formula; system; theory; result
gaseous SbH3; name: antimony trihydride; ωB97X-D3(BJ); zero-point energy 0.535 eV
gaseous SiH3SiH⁻; doublet, anion of: silylsilylene; ωB97X-D3(BJ); "zero-point energy 0.819 eV; lowest harmonic vibrational wavenumber 198 1/cm; highest harmonic frequency ω_max 2098 1/cm"
gaseous BeO; name: beryllium monoxide; ωB97X-D3(BJ); "zero-point energy 0.097 eV; harmonic frequency 1562 1/cm"
gaseous GeF4(NCMe)⁻; doublet, in loosely held pieces, anion of: (acetonitrile)tetrafluorogermanium; ωB97X-D3(BJ); zero-point energy 1.477 eV